{"formula": "full-Heusler Ni₂HfSn", "sg": "Fm3̄m", "xc": "rVV10", "formation energy [eV per atom]": -0.44}
{"formula": "zinc-blende AlAs", "sg": "F-43m", "xc": "hybrid DFT (HSE06)", "formation energy [eV per atom]": -0.61, "expt.": "formation enthalpy = -116.3 kJ/mol (298.15 K)"}